Simulation summary

| compound | symmetry | case | method | remark | result |
|---|---|---|---|---|---|
| amorphous Al2O3 with a surface OH density of 7.2 nm⁻² | - | C atom (in a molecule with no bond to the surface; bonded to 3 H and Hf; one of 2 alike) of intact adsorbed HfCp2Me2, adsorbed at a surface density of 0.90 × 10¹⁴ per cm² | HSE06 ΔSCF on r2SCAN+rVV10 geometries | its lab check passed, but had no case like this; one small patch, and a learned potential made the glass; the surface is metastable, as it has a lower form | core-level C 1s binding energy (from the vacuum level of the adsorbate-free surface, calibrated to one measured line) 287.83 eV |
| ordered Hf0.5Zr0.5O2 | Pc | lanthanum–aluminum defect pair (LaHf–AlZr), polar orthorhombic phase, Hf and Zr in alternate (001) planes, charge -1, spin 1/2, about C1 symmetry, nucleus: Zr with 7 O at 2.02 to 2.36 Å, 3.66 Å from the atom with the most spin | DD-PBE0 on HSE06 geometries | this charge is never the stable one; the isotropic part lacks core polarization | axial ⁹¹Zr hyperfine coupling b (A∥ = a + 2b) -1.52 MHz |
| HCOOH* dissociation to HCOO* + H* on CH2CHCH2/Rh(211) with 2.8 CH2CHCH2 species/nm² | - | supercell area of 1.07 nm² | harmonic transition-state theory on RPBE//rev-vdW-DF2 | the reactant is unbound in this method, so this means little | log10 of the forward rate constant in s⁻¹ (200 °C) 11.3; log10 of the forward rate constant in s⁻¹ (300 °C) 11.6; log10 of the forward rate constant in s⁻¹ (400 °C) 11.8 |
| β-Si3N4(0001) (NH2: 6.0/nm², NH: 6.0/nm²) | - | reaction N-H* + Ga(NMe2)3 → N-Ga(NMe2)2* + HNMe2 (first ligand exchange), cell area 1.50 nm² | HSE06-D3(BJ)//r2SCAN+rVV10 | - | lowest unoccupied level of the slab (after the step, with any gaseous product gone, relative to vacuum) -0.83 eV |
| amorphous Ta2O5 with a surface OH density of 4.7 nm⁻² | - | C atom (in C7H12HfNO; bonded to 3 H and N; one of 2 alike) of the adsorbed product of the step O-Hf(C5H5)(NMe2)2* + H2O → O-Hf(C5H5)(NMe2)(OH)* + HNMe2 (earlier: HfCp(NMe2)3 binds at O-H and loses NMe2 as HNMe2), adsorbed at a surface density of 0.79 × 10¹⁴ per cm² | HSE06 ΔSCF on r2SCAN+rVV10 geometries | its lab check passed, but had no case like this; one small patch, and a learned potential made the glass; the surface is metastable, as it has a lower form; the product may have lower forms | core-level C 1s binding energy (from the vacuum level of the adsorbate-free surface, calibrated to one measured line) 290.24 eV |
| the reaction MoO2I2* → MoO2I* + I* on Mo(110) precovered with 14.3 Al per nm² | - | 1.12 nm² cell | harmonic transition-state theory on rev-vdW-DF2 | this method missed its lab check on clean surfaces' barriers; it may split as it lands; may be too fast, as any rise to the separated fragments isn't counted | log10 of the forward rate constant in s⁻¹ (200 °C) 7.8; log10 of the forward rate constant in s⁻¹ (300 °C) 8.5; log10 of the forward rate constant in s⁻¹ (400 °C) 9.0 |
| WN | Pm-3m | hafnium at the tungsten position (HfW) | r2SCAN meta-GGA | not checked against measurements | solution energy (against bulk Hf and bulk W) -1.11 eV |
| CdTe | F-43m | silver interstitial at the Cd-core 30-degree Shockley partial, Burgers vector 1/6⟨112⟩, line along ⟨110⟩, glide plane (111), core structure: glide set, unreconstructed, one defect per 18.5 Å of line | r2SCAN meta-GGA | this method missed its lab check in Si; only the best place tried, as it's hardly bound or is repelled; includes the potential of a charged line, which depends on the cell | binding energy to the dislocation (positive if they attract, charge +1) -0.17 eV |
| I adsorbed on clean Si(111)-2×2 (adatom and rest-atom structure), 3.9 atoms/nm² | - | reaction I(g) → I(surface), 1.53 nm² supercell | r2SCAN+rVV10 | this method missed its lab check on metals; a rebuilt layer, which a real surface needn't reach | mean reaction energy (from zero up to this coverage) -3.08 eV |
| reaction TiCp2* → Ti(Cp)* + (Cp)* on Si/Ti-terminated C54-TiSi2(131) (axes a < b < c) | - | - | harmonic transition-state theory on RPBE//rev-vdW-DF2 | - | log10 of the backward rate constant in s⁻¹ (300 °C, per site at unit coverages) 3.2 |
| gaseous pyrimidine | - | - | binary-encounter-Bethe (BEB) theory on G0W0 levels//ωB97X-D3(BJ) | not checked against measurements | total electron-impact ionization cross section at 70 eV 12.3 Å²; total electron-impact ionization cross section at 100 eV 12.1 Å²; total electron-impact ionization cross section at 200 eV 9.77 Å²; total electron-impact ionization cross section at 500 eV 5.82 Å²; total electron-impact ionization cross section at 1000 eV 3.55 Å² |
| interstitial O near the interface of SiO2 on Si3N4 | - | 5.8 Å into the amorphous SiO2 from interface 1, bonded to 1 O + 1 Si at charge 0, bonded to 2 Si at charge -2 | HSE06 hybrid DFT | one site in one model; its depth differs with its charge | net spin moment (charge state -1) 1 μB; length of the O atom's shortest bond, to Si (charge state -1) 1.678 Å; intrinsic atomic orbital (IAO) charge of the O atom (charge state -1) -0.55 e; largest Hirshfeld spin of one atom, on O (charge state -1) 0.86 μB |
| interstitial O in the W(110) subsurface | - | O coverage 5.3 atoms/nm² (3 per cell), most weakly bound atom at its most stable subsurface site within 2.15 Å of the surface, the rest staying adsorbed | rev-vdW-DF2 | metastable, as a structure with another adatom moved lies lower | vibrational frequency of O in the fixed host (lowest of three modes) 323 cm⁻¹; vibrational frequency of O in the fixed host (middle of three modes) 453 cm⁻¹; vibrational frequency of O in the fixed host (highest of three modes) 668 cm⁻¹ |
| CH4 adsorbed on GaN(0001), with three F for every four top Ga atoms | - | coverage 0.95 per nm², intact | r2SCAN+rVV10 | the slab has an unscreened polarization field; a bond of the surface opens | deformation energy of the surface 0.53 eV; deformation energy of the adsorbate 0.16 eV; interaction energy of the deformed adsorbate and surface -0.99 eV; nonlocal dispersion term of the adsorption energy -0.16 eV; zero-point energy change on adsorption 0.06 eV; highest harmonic wavenumber of the adsorbate 3196 cm-1 |
| Ge | - | lithium–boron defect pair (Li_i–B_Ge), at the measured lattice, charge 0, C3v symmetry, local vibrational mode: the 2nd highest of 4, 2-fold degenerate | r2SCAN meta-GGA | may depend on the cell's size and k-points | harmonic wavenumber 488 cm-1; harmonic wavenumber (¹⁰B in place of ¹¹B at the defect's B) 510 cm-1 |
| hydroxylated α-cristobalite SiO2(101) (single silanols, 4.9 OH/nm²) | - | band of the bend of OH bonded to Si (mixed with the Si-O stretch of OH bonded to Si; motion of the slab's own bonds; 2 modes per cell) at the reacting site after the step O-HfI3* + H → O-HfI2* + HI (earlier: HfI4 binds at O-H and loses I as HI), 1.6 nm² surface cell | r2SCAN+rVV10 | such values missed their lab check in r2SCAN+rVV10; the product may have lower forms | harmonic wavenumber (intensity-weighted mean) 915 cm-1 |